First-principles data

When SSeU in Pnma (uniaxially strained by +0.5% along [100]) is calculated with PBEsol+SOC, the density of states within about 0.4 eV of the Fermi level is 1.669 states/eV per atom, the largest spin moment on one atom is 1.568 μB and the largest orbital moment on one atom, in size is 2.371 μB.
When GaGe₅Mn₆Zr in P6̄m2 is calculated with HISS, the density of states within about 0.4 eV of the Fermi level is 0.276 states/eV per atom, the spin polarisation near the Fermi level is -3.55 % and the largest spin moment on one atom is 3.776 μB.
When C₄Hf₂MoSi in P3m1 (P3m1 ordering, 10% unlike pairs) is calculated with PBEsol, the density of states within about 0.4 eV of the Fermi level is 0.280 states/eV per atom and the energy relative to the P3m1 order with 40% unlike pairs is 4.578 meV/atom.
We ran r2SCAN on Au₅Mn in Pmmn ((100) biaxial strain, ε = -1.2%) and found that its density of states within about 0.4 eV of the Fermi level is 0.306 states/eV per atom, its spin polarisation near the Fermi level is -24.32 % and its largest spin moment on one atom is 4.239 μB.
We ran r2SCAN on AgCdCr₄Se₈ in F4̄3m and found that its density of states within about 0.4 eV of the Fermi level is 0.303 states/eV per atom, its spin polarisation near the Fermi level is 47.31 %, its shear modulus (Hill average) is 18.39 GPa, its Young's modulus (Hill average) is 50.83 GPa, its elastic constant C11 is 91.76 GPa and its elastic constant C12 is 62.02 GPa.
We ran BEEF-vdW on Ni₅Pd₅Ta₂ in Pmmm (uniaxial ε_[010] = -3%, ε_⊥ = 0) and found that its density of states within about 0.4 eV of the Fermi level is 0.769 states/eV per atom, its energy relative to the unstrained cell is 10.91 meV/atom and its uniaxial stress, positive in tension is -8.384 GPa.
When Y2Pt in Pnma (+2% biaxial strain in the (100) plane) is calculated with r2SCAN, the density of states within about 0.4 eV of the Fermi level is 0.894 states/eV per atom, the energy relative to the unstrained cell is 6.975 meV/atom and the mean in-plane stress, positive in tension is 2.220 GPa.
When AuCu₂Pd₆Sn₃ in Pmmm ((010) biaxial strain, ε = -1.5%) is calculated with LDA, the density of states within about 0.4 eV of the Fermi level is 0.456 states/eV per atom.